Computed values

WMo₃STe₇ (Pm), As-on-S substitution, 1 in 4
functional: PBE+D3(BJ)
substitution energy: 1.32 eV

HfZr3C4 (Pm-3m), V substituting for Zr, 1 in 12
functional: SevenNet-l3i5 (machine-learned potential)
substitution energy: 1.83 eV

GaAlN₂ (Cm), P-on-N substitution (site 2 of 6), 1 in 12
functional: WC
remark: doubtful: it includes the strain energy of another functional's geometry
substitution energy: 2.95 eV

Ti₂AlC MAX phase (P6₃/mmc), P-on-C substitution, 1 in 8
functional: DFT (LDA)
remark: doubtful: it includes the strain energy of another functional's geometry
substitution energy: 0.90 eV

Ga₄PAs₃ (P3m1), Sn-on-Ga substitution (site 3 of 4), 1 in 16
functional: MACE-MPA-0+D3(BJ) (machine-learned potential)
substitution energy: 0.74 eV

GaAlSbAs (R3m), Te substituting for Sb, 1 in 7
functional: DFT-PBEsol
substitution energy: 0.30 eV

Ga₅Al₃N₈ (P3m1), Ge-on-Ga substitution (site 2 of 5), 1 in 15
functional: PET-OMat-S (machine-learned potential)
substitution energy: 1.15 eV

Cu₅ZnS₄Te₂ (P3m1), Bi-on-Te substitution (5-fold site), 1 in 6
functional: PET-MAD-S 1.6 (machine-learned potential)
substitution energy: 0.59 eV

Ge2As2Te5 (P-3m1), Bi substituting for Te (next to 6 Ge), 1 in 20
functional: DFT (r2SCAN)
remark: doubtful: it includes the strain energy of another functional's geometry
substitution energy: 1.06 eV

SnSi₃ (P4̄m2), As-on-Si substitution (next to 2 Si and 2 Sn), 1 in 24
functional: PET-OMat-S (machine-learned potential)
substitution energy: 0.04 eV

Pt₂Si (P31m), Sb-on-Si substitution (9-fold site), 1 in 9
functional: DFT-PBEsol
substitution energy: 2.16 eV

Hf₅C₂N₃ (C2/m), O-on-N substitution (site 2 of 2), 1 in 9
functional: DFT (r2SCAN)
substitution energy: -1.54 eV